Calculated properties

According to DFT (LDA), Zr2GeSiO8 (P-4m2) (+1.5% biaxial strain in the (100) plane) has an average electron effective mass of 0.72 m0.
According to revPBE, KNbSe3 (R3m) (remark: doubtful: the gap is so narrow that the bands may be inverted) has an average electron effective mass of 0.47 m0.
According to optB88-vdW, Mo2SSe3 (Pmn21, no. 31) (remark: doubtful) has an average electron effective mass of 0.61 m0.
At the DFT-PBE level, CdPtCl6 (R-3, no. 148) shows an average electron effective mass of 1.23 m0.
At the SCAN level, CsSnI2Br perovskite (P4/mmm, no. 123) shows an average electron effective mass of 0.07 m0.
According to PBEsol+D3, InGa2Al3P6 (Cm, no. 8) (+1.6% uniaxial strain along [001], other dimensions held) has an average electron effective mass of 0.33 m0.
According to revTPSS, Li2TaAsO6 (R-3) has an average electron effective mass of 0.67 m0.
According to DFT-r2SCAN, In3GaP4 (Pmm2, no. 25) (+3% biaxial strain in the (001) plane) has an average electron effective mass of 0.08 m0.